Calculated properties

Q: What does DFT (r2SCAN) give for hexagonal LaRu₃Be₂ (P6/mmm, #191)?
A: The density is 8.35 g/cm³, the cohesive energy is 5.23 eV/atom and the states at Fermi level is 0.63 per eV per atom.

Q: What does DFT (r2SCAN) give for tetragonal Li₂GeVO₅ (P4/nmm, #129)?
A: The largest atomic moment is 0.70 μB, the magnetisation is 0.12 T and the lead of parallel spins over the best other order is 0.0 meV per magnetic atom.